## [CeF7]³⁻ anion in water, capped octahedral, singlet
ωB97M-V/SMD//B3LYP-D4 with no outer waters results
lowest Wiberg bond order from Ce to F: 0.63
highest Wiberg bond order from Ce to F: 0.68

## gas-phase dissociative ionization e⁻ + SiPhCl3 → SiPhCl2⁺ + Cl + 2 e⁻
ωB97M-V//ωB97X-D3(BJ) results
remark: not checked against measurements
thermochemical threshold energy at 0 K: 11.51 eV

## 4H-SiC(0001), with one OH on each top Si atom, after replacing 1.0 OH per nm² by Cl, 0.98 nm² cell
r2SCAN+rVV10 results
remark: on the hexagonally stacked one of this polytype's two terraces; the starting surface has a lower form; this method missed its lab check on level shifts
shift of the vacuum level from the unmodified surface (against the potential deep in the slab): 0.16 eV

## H/Si(001)-(2×1) (fully covered apart from the reacting sites), band of the antisymmetric deformation of SiH3 bonded to Si (mixed with the antisymmetric deformation of SiH3 bonded to Ge; 2 modes per cell) at the reacting site after the step Si2H6(g) → SiH3* + SiH3* (at the two atoms of one dimer (bare Si and bare Ge)), 2.4 nm² cell
DFT-PBEsol results
remark: not checked against measurements; the product may have lower forms
infrared intensity (per cell, field normal to the surface): 1.1 km/mol

## one added water molecule (whole or as two hydroxyls) in amorphous Ga-Zn oxide (Ga:Zn = 1:1), at a site beside a void where it rests at charge 0 as two hydroxyls, with O bonded to Zn at 1.93 Å, Zn at 2.00 Å, Zn at 2.10 Å, and O bonded to Zn at 1.90 Å
HSE06 (relaxed in HSE06) results
remark: a learned potential made the glass; not checked against measurements, and a related check on crystals missed; one site in one model
energy as two hydroxyls less that as the whole molecule: -0.05 eV

## bare molybdenum(110), inhibitor layer of hexafluoroacetylacetone (enol) (bound by Hhfac → C5HO2F6* + ½ H2), 1.54 nm² cell
rev-vdW-DF2//r2SCAN+rVV10 results
remark: r2SCAN+rVV10 missed its lab check on layers' densities and losses
saturation coverage (until sites run out or further molecules gain over 2.0 eV less than the first): 2.6 molecules per nm²

## coherent rutile TiO2/SiO2 multilayer with periodic (110) stacking, 1 and 1 cation planes in turn, stress-free, space group Pmm2, the ideal rutile cell's axes a ≤ b
DFT (LDA) results
remark: the same calculation in PBEsol on the r2SCAN+rVV10 structure missed its lab check
optical permittivity along a: 5.36
optical permittivity along b: 5.36
optical permittivity along c: 6.22

## InGaZnO4 in a low-density amorphous state at 5.24 g/cm³, O atom (bonded to 1 In, 1 Ga and 2 Zn; 3.57 Å from the defect) at interstitial H (charge -1; as H on metal; nearest metals Zn at 1.6 Å, Zn at 2.6 Å, Ga at 2.7 Å, Zn at 3.1 Å and In at 3.1 Å)
LAK on r2SCAN geometries results
remark: such values missed their lab check; a learned potential made the glass; usually not the lowest form at this charge
quadrupole coupling C_Q of ¹⁷O: -2.50 MHz